DFT results

## Rb4PtPd [R-3m, No. 166]
GGA-PBE results
effective mass of electrons: 0.43 mₑ

## wurtzite BeTe [P63mc]
PBE+D2 results
elastic stiffness constant C33: 156.0 GPa
elastic stiffness constant C44: 38.55 GPa